Calculated properties

GdTaO4 (010)/PrBr3 (10-10) interface by r²SCAN+rVV10 with HSE06 band edges (remark: 4f levels left out) => valence band offset ΔEv (positive if lower in PrBr3) -1.51 eV, conduction band offset ΔEc (positive if lower in PrBr3) -0.216 eV
Au (001) on a MoN (0001) substrate by r²SCAN+rVV10 => ideal work of separation 1.99 J m⁻², effective work of adhesion min(W_sep, 2γ_metal) 1.99 J m⁻², angle of contact 64.5 °, interface spacing 1.53 Å
NbIr3 (100) on top of Au (100) by r²SCAN+rVV10 => ideal work of separation 4.03 J m⁻², minimum distance across the interface d_min 2.72 Å, interfacial contact potential -0.0903 eV
BaTe3 in P-421m by r²SCAN+rVV10 => bulk elastic modulus 29 GPa
Sb(0001) on InTaO4(010) (wolframite structure) by r²SCAN+rVV10 with HSE06 band edges => n-type barrier height 2.16 eV
monolayer WSSe (S side down) contacted by TiN (110) by r²SCAN+rVV10 => rigid work of separation 1.15 J m⁻², interface distance d 2.53 Å, WF of the contact 3.06 eV, vacuum level change (sheet-covered minus bare surface) 0.581 eV
Ca3Pt on amorphous ZrO2 by r²SCAN with HSE06 band edges (remark: a learned potential made the glass; doubtful) => p-type barrier height 4.40 eV
GaSb/In0.75Al0.0625Ga0.1875P0.4375Sb0.5625 heterojunction, pseudomorphic on GaSb(001) by HSE06 + SOC => valence band offset ΔEv (positive if lower in In0.75Al0.0625Ga0.1875P0.4375Sb0.5625) 0.250 eV, calculated bandgap of GaSb 0.589 eV
CuAlTe2 (001)/monoclinic Ga2O3 (100) interface by r²SCAN+rVV10 with HSE06 band edges => valence band offset ΔEv (positive if lower in Ga2O3) 1.83 eV, conduction band offset ΔEc (positive if lower in Ga2O3) -0.226 eV
HfSiS (001)/SrBi2Ta2O9 (100) contact by r²SCAN+rVV10 with HSE06 band edges (remark: this method failed a lab check: a barrier's change between two metals on one substrate) => n-type barrier height 0.342 eV, p-type barrier height 3.39 eV
Au (111) on a polar orthorhombic hafnia-structured HfO2 (210) substrate by r²SCAN+rVV10 (remark: this method failed a lab check: a work of adhesion's change between two substrates) => ideal work of separation 0.950 J m⁻², effective work of adhesion min(W_sep, 2γ_metal) 0.948 J m⁻², angle of contact 103 °
YPt3 (110)/Ag3PS4 (100) contact by r²SCAN+rVV10 with HSE06 band edges (remark: this method failed a lab check: a barrier's change between two metals on one substrate) => n-type barrier height 0.898 eV, p-type barrier height 1.40 eV